Computed values

1. CoHoSi2 (Cmcm): DFT-r2SCAN equilibrium crystal shape (ECS) elongation 1.1, flatness of the crystal's equilibrium form 1, surface area fraction of the dominant form on the equilibrium crystal shape 32 %, mean surface energy of the equilibrium morphology 1.63 J/m^2, E_form (5 nm NP) -0.559 eV per atom, particle sphericity from the Wulff construction 0.96
2. Bi5Ir2O12 (C2/m), neutral vacant O site: DFT-r2SCAN change in total supercell magnetisation on introducing a vacancy 0.53 μB
3. ClCrCsO3 (Pnma): r2SCAN+rVV10 equilibrium crystal shape (ECS) elongation 1.02, flatness of the crystal's equilibrium form 1, surface area fraction of the dominant form on the equilibrium crystal shape 27 %, mean surface energy of the equilibrium morphology 0.22 J/m^2, E_form (5 nm NP) -1.920 eV per atom, particle sphericity from the Wulff construction 0.94
4. O16P3VZn6 (P1), Fe-on-P substitution: r2SCAN, against HSE06's band edges donor CTL below the CB minimum 3.47 eV, acceptor ionization energy ΔE_A from the valence band edge 2.74 eV, distance of the deepest charge transition level from the closer band edge 2.45 eV, peak emission energy E_em of the defect 1.65 eV, defect capture barrier E_b (classical) 0.62 eV